Computed values

(2×2)-O_fcc/Ir(111) at θ_O = 0.25, Br atom (bonded to Si, and to Ir of the surface; one of 3 alike) of intact adsorbed SiBr4, coverage 0.98 per nm² / r²SCAN+rVV10 (remark: at best metastable, as a reacted form is lower) / Br–Si bond length 2.52 Å / Br–Ir(surf) bond length 2.51 Å / height along the surface normal, measured from the adsorbate-free slab's topmost heavy atom 1.3 Å
bare Cu(111), Br atom (in BrH2Si; bonded to Si, and to Cu of the surface) of reacted SiH2Br2 (split into BrH2Si (on Cu) and Br (on Cu)), coverage 1.14 per nm² / r²SCAN+rVV10 (remark: other products may be lower) / Br–Si bond length 2.32 Å / Br–Cu(surf) bond length 2.79 Å / height along the surface normal, measured from the adsorbate-free slab's topmost heavy atom 2.8 Å